DFT results

cubic CaF<sub>6</sub>Zr [Fm-3m, cubic]
functional: hybrid DFT (HSE06)
calculated direct gap E<sub>g</sub>,dir: 9.319 eV

As<sub>2</sub>Rh<sub>2</sub>Sr (100) [I4/mmm, tetragonal], 6.0 Å thin film
functional: DFT (r2SCAN)
average nearest-neighbor distance: 2.570 Å
vertical distance between the film's topmost and bottommost nuclei: 4.344 Å
smallest interatomic separation: 2.335 Å

O<sub>6</sub>TaTiV<sub>2</sub> [R3, rhombohedral]
functional: optB86b-vdW
electronic density of states near the Fermi level (within about 0.4 eV): 0.614 states/eV per atom
degree of spin polarisation around E<sub>F</sub>: 24.89 %
maximum local spin moment: 1.996 μ_B

In<sub>2</sub>Sr<sub>2</sub>Zn [C2/m, monoclinic], neutral V<sub>Sr</sub> defect (8-fold site), 30-atom supercell, elemental reference states
functional: MACE-MPA-0 (machine-learned potential)
ΔE<sub>f</sub>: 1.9 eV

tetragonal IrV, Al<sub>V</sub> defect, 1/16 substitution
functional: hybrid DFT (HSE06)
electronic density of states near the Fermi level (within about 0.4 eV): 0.686 states/eV per atom

chalcopyrite CuGaSe<sub>2</sub>, Hg<sub>Ga</sub> defect, 1/8 substitution
functional: SevenNet-l3i5 (machine-learned potential)
substitutional energy: 1.3 eV

KGeF2Cl [P21/m]
functional: hybrid DFT (HSE06)
cell volume per atom: 24 A^3/atom

Hg<sub>4</sub>S<sub>2</sub>SeTe [Amm2, orthorhombic]
functional: rVV10
remark: doubtful: it includes the strain energy of another functional's geometry
ΔE<sub>f</sub>: -0.1 eV per atom